When a Ga dangling bond (backed by two As and one O) with added H near the interface of Al2O3 on cation-terminated In0.5Ga0.5As(001) (0.4 Å below interface 1 on the In0.5Ga0.5As side, top Al2O3/cation-terminated In0.5Ga0.5As(001) interface) is calculated with HISS (remark: one site in one model; shallow levels aren't counted; a lower structure may be missing), the charge state with the lowest formation energy at every Fermi level in the In0.5Ga0.5As gap is 0.00 e.